formula  symmetry  system  theory  remark  result
WTi3  R-3m  -  PBE  -  formation energy 0.05 eV/atom
SrBeTiPb2  P4/nmm  +1.5% biaxial strain in the (001) plane  PBE  doubtful  lattice parameter a 4.686 Å; unit-cell edge length c 11.46 Å; smallest first-neighbour distance of lead 2.585 Å; strain perpendicular to the (001) plane -1.228 %
BaAl2HfO6  P21/m  -  HSE03  -  theoretical minimum direct energy gap 3.608 eV
SnSbF  P-6m2  -  optB88-vdW  doubtful  average band velocity magnitude at EF 5.965 10⁵ m/s